DFT results

Crystal & Symmetry & System & Method & Remark & Result \\
\hline
bare, unpassivated (100) MgO & - & surface Mg atom (bonded to 5 O, and to O of the adsorbate; 0.1 Å above the adsorbate-free surface's top heavy atom; one of 2 alike) beside intact adsorbed CO2, coverage 0.71 per nm² & r2SCAN ΔSCF on r2SCAN+rVV10 geometries & its calibration, in a metal, may not carry over & binding energy E$_b$ of the magnesium 2p3/2 level with respect to the vacuum level of the surface without adsorbates (calibrated to one measured line) 53.95 eV \\
underdense amorphous InGaZnO$_4$ of density 4.75 g/cm³ & - & O atom (bonded to 1 In and 2 Zn; 3.52 Å from the defect) at an O vacancy (charge +2; the missing O was bonded to 1 In, 1 Ga and 1 Zn; nearest metals In at 2.4 Å, Zn at 2.5 Å, Ga at 3.0 Å, Ga at 3.4 Å and Zn at 3.8 Å) & LAK on r2SCAN geometries & such values missed their lab check; a learned potential made the glass; includes a lasting rearrangement of the glass & oxygen-17 quadrupolar coupling C_Q 4.92 MHz \\
interstitial O at the (114)[1-10] symmetric tilt grain boundary in C11b MoSi2 & - & one solute atom per 0.81 nm² & RPBE & not checked against measurements & ΔE$_{seg}$ for the preferred segregation site, vs an interstitial site in bulk MoSi$_2$ (<0 = bound) -2.59 eV \\
AlCl adsorbed on the Rh (111) facet & - & - & detailed balance with unit sticking on optB88-vdW//rev-vdW-DF2 & the same calculation in rev-vdW-DF2 missed its lab check on binding energies & lg(k$_{des}$/s⁻¹) at T = 200 °C -18.5; lg(k$_{des}$/s⁻¹) at T = 300 °C -12.6; lg(k$_{des}$/s⁻¹) at T = 400 °C -8.4 \\
methylated amorphous SiO2 (a model of SiOCH), with 2.8 Si-CH3 and 1.4 OH per nm² & - & reaction OH* + nPrCOOH → C4H7O2* + H2O (nPrCOOH = butanoic acid), 1.45 nm² cell, gas at 10 Pa & transition-state theory on HSE06-D3(BJ)//r2SCAN+rVV10 & r2SCAN+rVV10 missed its lab check on sticking probabilities; one patch of a glass that a learned potential made; the slab may have a lower form & Arrhenius parameter E$_a$ for the rate constant from the adsorbed state at 250 °C 0.79 eV; log10(k/s⁻¹) from the adsorbed state at 250 °C 4.5; base-10 logarithm of the reverse rate coefficient in s⁻¹ at 250 °C 8.1; log10 of the reaction probability at 250 °C -4.8 \\
the reaction MoI2* → MoI* + I* on Mo(111) & - & - & RPBE//rev-vdW-DF2 & this method puts whole depositions too far uphill & reaction energy with each species adsorbed separately -0.06 eV \\
diffusion of the interstitial Cu along the Σ13 (510)[001] symmetric tilt grain boundary in rock-salt TiN & - & - & RPBE & not checked against measurements; a path might leave an antisite behind; may depend on the cell's width & energy barrier to migration along [1$\bar{5}$0] 6.06 eV; excess migration barrier over bulk for the easiest direction -0.67 eV; migration barrier in the easiest direction minus the bulk's, plus the segregation energy -7.54 eV \\
HCN adsorbed on Ru(0001) precovered with 9.8 CH per nm² & - & 1.02 nm² cell & RPBE//rev-vdW-DF2 & the same calculation in rev-vdW-DF2 missed its lab check on clean surfaces & ΔE$_{ads}$ (negative for stable adsorption) -0.53 eV; change in adsorption energy relative to the clean surface (positive = weaker binding) 0.68 eV \\
the gas-phase reaction WCl2(NH2)4 → WCl2(NH2)3 + NH2 & - & - & ωB97M(2)//PBE0-D3(BJ) & not checked against measurements & DH_298 (bond dissociation enthalpy) 204.0 kJ/mol \\
monoclinic hafnium(IV) oxide & - & complex of a titanium dopant on a hafnium site and the nitrogen interstitial (Ti$_{\mathrm{Hf}}$–N$_{\mathrm{i}}$), charge +1, C1 symmetry, atom: the defect's N, with 2 O, 1 Ti and 2 Hf as neighbours & DFT (r2SCAN) & - & Einstein frequency along the stiffest axis (all other atoms fixed) 725 1/cm; middle principal Einstein frequency of the atom with the rest of the lattice held fixed 589 1/cm; Einstein-oscillator wavenumber ν̃_E for one atom vibrating along its axis of smallest force constant in an otherwise rigid lattice 513 1/cm \\
(0001) surface of LaF$_3$ & - & reaction LaCl2* + F* → La vacancy + LaFCl2(g) at a top La atom (originally bonded to 9 F), 1.33 nm² cell & rev-vdW-DF2//r2SCAN+rVV10 & not checked against measurements & desorption energy (E$_{des}$) of the etch product 5.69 eV \\
Ta$_2$Si (ditantalum silicide) & I4/mcm, no. 140 & 0.2 at.% excess Si & r2SCAN + transition-state theory with r2SCAN vibrations & this method missed its lab check on diffusion in compounds; a lower path may exist & activation energy for net-transport (non-tracer) diffusion of Ta in the basal plane at 300 °C 4.90 eV; base-10 logarithm of the in-plane (basal) diffusion coefficient of Ta for net transport rather than tracer motion, in cm²/s, at 100 °C -68.7; base-10 logarithm of the in-plane (basal) diffusion coefficient of Ta for net transport rather than tracer motion, in cm²/s, at 300 °C -45.6; base-10 logarithm of the in-plane (basal) diffusion coefficient of Ta for net transport rather than tracer motion, in cm²/s, at 400 °C -39.2; basal-plane Arrhenius prefactor of the net-transport diffusivity of Ta, not tracer 0.003 cm²/s; basal-plane activation volume ΔV* of the net-transport diffusion coefficient of Ta (not the tracer coefficient) 1.00 atomic volumes \\
gaseous Cu(acac) & - & acac: acetylacetonate & ωB97X-D3(BJ) & - & permanent dipole moment 0.51 D \\
H/Cu(111) & - & the most weakly bound atom of an adsorbed layer of 9.9 H atoms/nm² (5 per cell), with the others left on the surface, most stable site & rev-vdW-DF2 & - & lowest of three vibrational eigenfrequencies with only the H atom free to move 767 1/cm; second lowest of the three H normal-mode frequencies in a rigid host 777 1/cm; highest of the three H normal-mode frequencies in a rigid host 1076 1/cm \\
CoSi (cobalt monosilicide) & P2$_1$3, no. 198 & free-standing 0.78 nm diameter [100] nanowire, 20 atoms per repeat, as Co10Si10 & DFT (r2SCAN) & magnetic here, unlike the bulk, perhaps spuriously; functionals differ widely on its moments & DOS at E$_F$ 0.315 states/(eV atom) \\
initially bare α-Al$_2$O$_3$(0001) slab carrying 2.9 adsorbed HF per nm² & - & removal of one surface atom as H2O(g), 1.37 nm² cell & RPBE//r2SCAN+rVV10 & not checked against measurements; an upper bound & minimum removal energy over the sites sampled, any ligands coming from the surface 1.51 eV \\
O_i defect in amorphous In-Ga oxide, cation ratio In:Ga = 3:1 & - & at a site where it rests at charge 0 as a peroxide ion, with O bonded to In at 2.18 Å, In at 2.20 Å, In at 2.37 Å, and O bonded to Ga at 2.14 Å, In at 2.19 Å, Fermi level at the conduction band minimum, against ½O2 & DFT (r2SCAN) & a learned potential made the glass; not checked against measurements, and a related check on crystals missed; one site in one model & defect formation energy, q = 0 0.91 eV; defect formation energy, q = -2 0.14 eV \\
reaction Mo(OH)* → Mo* + OH* on Mo/N-terminated β-Mo2N(001) & - & - & r2SCAN+rVV10//rev-vdW-DF2 & this method puts whole depositions too far uphill & reaction energy with each species adsorbed separately 0.82 eV \\
w-GaN:Gd with Gd at 8.33% of cation sites & - & (0001) film at 0% biaxial strain, one quasi-random Ga44Gd4N48 cell, uniform polarization reversal through the layered hexagonal structure & r2SCAN+rVV10 & - & ½ΔP on switching, c-axis component 127.2 μC cm⁻²; mean anion shift relative to the cation sublattice 1.261 Å; path-averaged effective charge of an anion -2.98 e \\
slab of Si(111) in which every first-layer atom is bonded to one CH$_3$ & - & etch step (*Si)3Si(CH3) + HF(g) + HF(g) → (*Si)2SiF(CH3) + *SiH + HF(g) (HF breaking the Si-Si back bond, with a second HF as the proton's relay), 1.15 nm² cell & HSE06-D3(BJ)//r2SCAN+rVV10 with a CCSD(T) cluster correction & not checked against measurements & coadsorption energy E$_{coads}$ of both reactant molecules (negative = bound) -0.41 eV; reaction energy from separated reactants to separated products 0.23 eV; energy change on forming the adsorbed products from the separated reactants -0.02 eV \\
MoCl$_5$/W(110), clean surface & - & coverage 0.88 per nm², reacted: split into MoCl2 (on W) and 3 × Cl (on W), 3 Mo-Cl bonds opened & vdW-DF2 & the same calculation in r2SCAN+rVV10 missed its lab check; other products may be lower & E$_{ads}$ for reactive adsorption from the gas phase (negative if exothermic) -6.60 eV \\
clean CoSi$_2$(111) surface with Si–Co–Si trilayer termination & - & surface Co atom (bonded to 7 Si, and to Cl of the adsorbate; 0.5 Å below the adsorbate-free surface's top heavy atom) beside reacted InCl3 (split into Cl2In (on Co and Si) and Cl (on Co and Si)), coverage 0.91 per nm² & PBEsol ΔSCF on r2SCAN+rVV10 geometries & its lab check passed, but had no case like this; other products may be lower & E$_B$(Co 2p3/2) − E$_B$(substrate Co 2p3/2) -0.23 eV \\
4H-carborundum & - & complex of an aluminum dopant on a silicon site and the oxygen interstitial (Al$_{\mathrm{Si}}$–O$_{\mathrm{i}}$), 4H polytype, charge 0, spin 1/2, on the quasi-cubic site of Si, about Cs symmetry, nucleus: C with 4 Si at 1.86 to 1.90 Å, 2.84 Å from the atom with the most spin, mean of 2 alike & PBEsol on HSE06 geometries & - & isotropic ¹³C hyperfine coupling constant 16.4 MHz; ¹³C anisotropic hyperfine parameter b (A∥ = a + 2b) 4.34 MHz; net unpaired spin inside the atomic Voronoi polyhedron 0.041 electrons \\
reaction CuFCl(g) + e⁻ → CuCl⁺(g) + F⁻(g) + e⁻ & - & - & CCSD(T)//ωB97X-D3(BJ) & not checked against measurements & thermodynamic threshold energy at 0 K 10.14 eV \\